Simulation summary

Crystal & System & Method & Remark & W d-band center (minority spin, in the conduction band) relative to the valence band maximum [eV] & Lower band edge of the minority-spin W d states inside the conduction band, above EV [eV] & Minority-spin W d CB-resonance top, E − E_VBM [eV] & Electron filling of the minority-spin tungsten d level within the conduction band [%] & Share on W of the minority-spin W d level in the conduction band [%] \\
\hline
α-Ga₂O₃ (R-3c) doped with W on 6.25% of the Ga sites (2.6×10²¹ cm⁻³) & periodic array of neutral dopants, at the undoped r2SCAN lattice, no spin-orbit coupling & DFT-r2SCAN & not checked against measurements & 6.23 & 5.93 & 6.55 & 0.0 & 67 \\